At the r2SCAN level, Li2Pt2Zn3Al (P-4m2) shows a width of hyperbolic range of 0.00 eV and a mean interband ε2 from 800 to 2500 nm of 27.
At the r2SCAN+U level, MnInWO6 (P42nm) shows a quadrupole coupling size (In) of 50.5 MHz, a highest NQR line (In) of 8.09 MHz, a field gradient Vzz (W) of -19.1 ×10²¹ V/m² and a field gradient's asymmetry (W) of 0.48.
According to r2SCAN, LaCoRhSi2 (I-4m2) has a states at the Fermi level per eV per atom of its element (La 5d) of 0.68, a states at the Fermi level per eV per atom of its element (La 4f) of 0.070, a states at the Fermi level per eV per atom of its element (Co 3d) of 0.65, a states at the Fermi level per eV per atom of its element (Rh 4d) of 0.42 and a states at the Fermi level per eV per atom of its element (Si 3p) of 0.30.
At the r2SCAN level, Ag2V3SbS6 (Amm2) shows a mean Bader charge (Ag) of 0.26 e, a mean Bader charge (V) of 1.44 e, a mean Bader charge (Sb) of 0.31 e and a mean Bader charge (S) of -0.86 e.
According to r2SCAN, Sc2NiPtSb2 (Pm) has a formation energy of -1.1 eV/atom.
According to r2SCAN, SrCa3Si2 (Pmc21) has an energy above hull of 6 meV/atom, a cohesive energy of 3.44 eV/atom and a density of 2.52 g/cm³.
At the r2SCAN level, CaZn11Ge (C2/m) shows a nearest neighbours (Zn–Zn) of 2.52 Å, a nearest neighbours (Zn–Ge) of 2.62 Å and a nearest neighbours (Ca–Zn) of 3.16 Å.
At the r2SCAN+rVV10 shifted to the HSE06 gap level, CsReCl4 (Ama2) shows a calculated onset above band gap of 0.02 eV, an onset of direct absorption at 10 per μm of 1.84 eV, a direct absorption at 589 nm of 0.00 per μm and an efficiency of an ideal solar cell 0.5 μm thick by direct absorption of 12.4 %.
According to r2SCAN+rVV10, AsP (P21/m) has a colour CIELAB (L*) of 65, a colour CIELAB (a*) of 0.00, a colour CIELAB (b*) of -2 and a colour CIELAB (C*) of 2.
At the r2SCAN level, the 121Sb Mössbauer spectrum of Pt3Sb2 (Ibam) shows an isomer shift against InSb (Sb) of 0.22 mm/s, a quadrupole coupling (Sb) of -5.60 mm/s, a field gradient Vzz (Sb) of 12.8 ×10²¹ V/m² and a field gradient's asymmetry (Sb) of 0.26.
At the r2SCAN+rVV10 level, CsInNpBr6 (P312) shows a magnetic moment of 0.0 μB/atom.
According to r2SCAN, Mg15Zr (P-6m2) has a states at the Fermi level of 0.42 per eV per atom.
At the r2SCAN level, CoAl2 (Fd-3m) shows a colour CIELAB (L*) of 75, a colour CIELAB (a*) of 1, a colour CIELAB (b*) of 3 and a colour CIELAB (C*) of 3.
At the r2SCAN+rVV10 level, C22H30O4S2Si2 (P-1) shows an electrons per atom (filled shells, H 1s) of 0.7, a band centre from the valence band top (filled shells, H 1s) of -5.47 eV, an electrons per atom (filled shells, Si 3p) of 1.9, a band centre from the valence band top (filled shells, Si 3p) of -4.31 eV, an electrons per atom (filled shells, C 2p) of 3.1 and a band centre from the valence band top (filled shells, C 2p) of -4.08 eV.
According to r2SCAN, Ag2TeSeS2 (Cc) has a shear modulus of 11.7 GPa, a Young's modulus of 30.9 GPa, a Poisson ratio of 0.32, a density of 5.50 g/cm³, a hydrostatic bulk modulus of 24.4 GPa and a universal anisotropy index of 2.2.
According to r2SCAN, Ta2NbP (Cmcm) has a states at Fermi level with spin-orbit coupling of 0.40 per eV per atom and a cohesive energy with spin-orbit coupling of 6.87 eV/atom.